Within DFT (LDA), RuPt [R$\bar{3}$m, rhombohedral] is found to have a DOS near E$_{F}$ (about ±0.2 eV) of 0.963 states/eV per atom and an average Fermi velocity of 5.287 10⁵ m/s. Within DFT-PBEsol, SnCdS$_{2}$ [R$\bar{3}$m, rhombohedral] (with the lattice vectors of SnHgS$_{2}$) is found to have a DOS near E$_{F}$ (about ±0.2 eV) of 0.199 states/eV per atom and an average Fermi velocity of 5.335 10⁵ m/s. Within WC, V$_{2}$NiPd$_{5}$ [I4/mmm, tetragonal] is found to have a DOS near E$_{F}$ (about ±0.2 eV) of 1.200 states/eV per atom, a DOS spin polarization near E$_{F}$ of 91.85 % and a highest spin moment of any atom of 1.322 Bohr magnetons. AgCoSe$_{2}$ [I$\bar{4}$2d, tetragonal] was studied in DFT-PBEsol, where its DOS near E$_{F}$ (about ±0.2 eV) equals 0.919 states/eV per atom and its highest spin moment of any atom equals 1.226 Bohr magnetons.